DFT results

## SnPtS2Se2 (space group P3m1), Bi incorporated on the Pt sublattice (site 2 of 2), 25% Bi
PBE+D3(BJ) results
remark: doubtful
net μ_spin per cell: 0.117 Bohr magnetons
maximum local spin moment: 0.056 Bohr magnetons